DFT results

AlIn2Ir3 (P4/mmm) | PBEsol | elastic tensor component C33: 275.2 GPa | elastic tensor component C44: 98.11 GPa | Hill-averaged Poisson ratio: 0.323 | longitudinal acoustic velocity (polycrystalline average): 4.687 km/s | v_t (polycrystal): 2.397 km/s | elastic-constant Debye temperature T_D: 320.7 K
Ni2LaSbC (Cmcm) | MACE-MPA-0 (machine-learned potential) | incompressibility: 97 GPa
AlTaTiN (P-6m2) | MS2 | volume: 13.4 Å^3/atom
FeNi2Te4 (C2/m), +1% biaxial strain in the (001) plane | PBEsol | softest optical mode frequency at q = 0 (negative if unstable): 55.73 cm^-1